DFT results

Task: estimate the r²SCAN result for ScHfNi (No. 129).
Answer: N(E) within ~0.2 eV of E_F 0.846 states/eV per atom, polarization-averaged intraband plasma energy 3.237 eV, basal-plane Drude plasma energy ħω_p 3.273 eV, bare c-axis plasma frequency ω_p,c 3.164 eV, ρ × λ (directional average) 14.60 10⁻¹⁶ Ω m² and ab-plane ρ × λ 14.80 10⁻¹⁶ Ω m²